{"formula": "Rb₇NbAs₄", "sg": "Pmn2₁", "xc": "r2SCAN+rVV10", "formation enthalpy [eV per atom]": -0.60}
{"formula": "Tl₃HoEr₂Te₆", "sg": "C2/m", "xc": "r2SCAN+rVV10 shifted to the HSE06 gap", "refractive index extrapolated to infinite wavelength": 3.01, "high-frequency dielectric constant ε_∞": 9.04, "refractive index at a wavelength of 589 nm": 3.48, "long-wavelength refractive-index anisotropy": 0.086, "refractive-index anisotropy at 589 nm": 0.088, "threshold energy for direct absorption of 1 per micrometer [eV]": 2.41}
{"formula": "Zn₂GaO₂N", "sg": "Cmc2₁", "xc": "r²SCAN", "bulk modulus divided by modulus of rigidity": 2.65, "longitudinal speed of sound [km s⁻¹]": 6.42, "sound velocity v_T (shear mode) [km s⁻¹]": 3.22, "v_m [km s⁻¹]": 3.61, "Θ_D [K]": 473, "minimum lattice contribution to the thermal conductivity [W/(m·K)]": 1.4}
{"formula": "Ta₄C₂AsP", "sg": "P6̄m2", "xc": "r²SCAN", "plasma energy [eV]": 5.51, "square root of the mean-square Fermi velocity [×10⁵ m/s]": 7.36, "resistivity–mean free path product (ρλ) [×10⁻¹⁶ Ω m²]": 12.4, "minimum plasma frequency [eV]": 5.31, "max. plasma freq. [eV]": 5.88, "resistivity scaling figure of merit ρλ for the best axis [×10⁻¹⁶ Ω m²]": 12.0}
{"formula": "Rb3Sc2US6", "sg": "C2/m", "xc": "r2SCAN+rVV10", "calculated band gap E_g [eV]": 0.06}
{"formula": "SrLaMgTaO6", "sg": "Pc", "xc": "r²SCAN", "energy spacing of the two uppermost valence bands [eV]": 0.00}
{"formula": "MnCo₅", "sg": "P4/mmm", "xc": "r²SCAN", "logarithmic volume derivative of the magnetic moment": 0.45, "bulk modulus of elasticity [GPa]": 185}
{"formula": "MgTa₂Rh₃", "sg": "P4/mmm", "xc": "r²SCAN", "N(E_F) including spin-orbit coupling [per eV per atom]": 0.69, "atomisation energy per atom including spin-orbit effects [eV per atom]": 5.96}
{"formula": "Eu₃Gd(PO₄)₄", "sg": "Cm", "xc": "r²SCAN", "average volume per atom [Å3/atom]": 12.6}
{"formula": "In₆GaBi₂", "sg": "C2/m", "xc": "r2SCAN+rVV10", "reflectivity at 450 nm [%]": 80, "reflectivity at 550 nm [%]": 81, "reflectivity at 633 nm [%]": 82, "reflectivity at 650 nm [%]": 82}
{"formula": "Cu8Au2Ge", "sg": "C2/m", "xc": "r²SCAN", "calculated band gap with SOC [eV]": 0.00}
{"formula": "cubic PtBi₂", "xc": "r2SCAN+rVV10", "Bader volume averaged over Pt sites [Å^3]": 24.0, "Bader volume averaged over Bi sites [Å^3]": 26.1}
{"formula": "K₃TlPd₃O₈", "sg": "C2/m", "xc": "r²SCAN", "formation enthalpy [eV per atom]": -0.93}
{"formula": "Ta₂Nb₂Rh", "sg": "I4/mmm", "xc": "r²SCAN", "formation enthalpy [eV per atom]": -0.25}
{"formula": "AsSe₂", "sg": "C2/m", "xc": "r2SCAN+rVV10 shifted to the HSE06 gap", "RI (λ = 589 nm, ⊥ ab plane)": 3.71, "b-axis refractive index at 589 nm": 5.45, "refractive index along the a axis at 589 nm": 5.90}
{"formula": "Na3Dy2YTe6", "sg": "C2/m", "xc": "r2SCAN+rVV10", "effective hole mass parallel to b [m_e]": 0.37, "m_h* along a [m_e]": 0.37, "hole effective mass m_h* normal to the (001) plane [m_e]": 2.4}
{"formula": "NaCa2LaSe4", "sg": "P2/m", "xc": "r2SCAN+rVV10", "electron density-of-states effective mass [m_e]": 0.75, "conduction band effective density of states N_c at 300 K [per cm³]": 1.6e+19, "energy difference between the first and second conduction bands [eV]": 1.45, "m_h* [m_e]": 1.1, "hole density-of-states effective mass [m_e]": 1.4, "N_V (300 K) [per cm³]": 4.2e+19}
{"formula": "Sc₃RuRh₂Ga₃", "sg": "P6̄2m", "xc": "r²SCAN", "average interband ε₂ between 800 and 2500 nm": 34}
{"formula": "Ge₃As₂P", "sg": "C2/m", "xc": "r2SCAN+rVV10", "electric field gradient V_zz at P [×10²¹ V/m²]": -5.84, "EFG asymmetry (P)": 0.07}
{"formula": "Zr₃Ni₂PtAl₃", "sg": "P6̄2m", "xc": "r²SCAN", "N_4d(E_F) of Zr in states/(eV·Zr atom)": 1.08, "N_3d(E_F) of Ni in states/(eV·Ni atom)": 0.59, "N_5d(E_F) of Pt in states/(eV·Pt atom)": 0.17, "N_3p(E_F) of Al in states/(eV·Al atom)": 0.50}
{"formula": "VRh₃Pt₁₂", "sg": "P4/mmm", "xc": "r²SCAN", "formation enthalpy [eV per atom]": -0.15}
{"formula": "Li₂Sr₂PuN₄", "sg": "C2/m", "xc": "r²SCAN", "first-neighbor distance r(Li–N) [Å]": 1.94, "first-neighbor distance r(Pu–N) [Å]": 2.11, "first-neighbor distance r(Sr–N) [Å]": 2.71}
{"formula": "HfMnRhIr", "sg": "F4̄3m", "xc": "r²SCAN", "stiffness coefficient c11 [GPa]": 257, "stiffness coefficient c12 [GPa]": 174, "stiffness coefficient c44 [GPa]": 109}
{"formula": "La5Te5S2", "sg": "C2/m", "xc": "r2SCAN+rVV10", "electronic density of states at the Fermi level N(E_F) [per eV per atom]": 0.18}